First-principles data

Task: estimate the SevenNet-l3i5 (machine-learned potential) result for the (0001) surface of CoNi3 (P63/mmc) (8.0 Å film).
Answer: surface energy 2.19 J/m2

Q: What does PBE give for a (11-20) slab of Al₂Ga₃NP₄ (R3m) (t_film = 7.5 Å) (remark: doubtful: it includes the strain energy of another functional's geometry)?
A: The surface energy is 0.58 J/m2.

Q: What does LDA give for a (10-10) slab of Ti₃CN₂ (P-3m1) (t_film = 5.2 Å) (remark: doubtful: it includes the strain energy of another functional's geometry)?
A: The surface energy is 3.53 J/m2.

Q: What does PET-OMat-S (machine-learned potential) give for a (110) slab of PdCoFe₂ (P4/mmm) (t_film = 7.8 Å)?
A: The surface energy is 1.99 J/m2.